First-principles data

Q: What does r2SCAN give for Al1 As1 Bi3 In3 (space group Pmm2)?
A: The volume is 34.0 Å³/atom.

Task: estimate the PBEsol result for Cs2CaCd2Se4 (space group C2/m) (-2% biaxial strain in the (010) plane).
Answer: static permittivity 10.9

Q: What does LDA give for Sn4SSe2Te (space group P4mm)?
A: The volume is 26.6 Å³/atom.

Q: What does PBEsol give for Pd2 Tl3 (space group P3̄m1)?
A: The density of states within about 0.2 eV of the Fermi level is 0.286 states/eV per atom, the shear modulus (Hill average) is 24.33 GPa, the Young's modulus (Hill average) is 66.50 GPa, the elastic constant C11 is 105.5 GPa, the elastic constant C12 is 67.30 GPa and the elastic constant C13 is 63.84 GPa.